With r2SCAN meta-GGA, we obtain for InGa3As4 in Pmn21 a formation energy per atom of -0.42 eV/atom. Calculations on ScPtAs in F-43m with r2SCAN meta-GGA yield a formation energy per atom of -1.25 eV/atom. Calculations on Mo4N2H in I-4m2 with r2SCAN meta-GGA yield a formation energy per atom of -0.24 eV/atom. With r2SCAN meta-GGA, we obtain for W3B5 in R32 a formation energy per atom of -0.28 eV/atom. In the lab, Si2Te3 (P-31c) shows a formation enthalpy of -18.6 kcal/mol (298 K). Calculations on Si2Te3 in P63/mmc with vdW-DF-cx yield a formation energy per atom of 0.01 eV/atom. With r2SCAN meta-GGA, we obtain for TlSn4 in R-3m a formation energy per atom of 0.10 eV/atom. With revTPSS, we obtain for Sr3AuSi3 in C2/m a formation energy per atom of -0.58 eV/atom. Calculations on Zr2O3 in Pmc21 with DFT (PBEsol) yield a formation energy per atom of -3.19 eV/atom.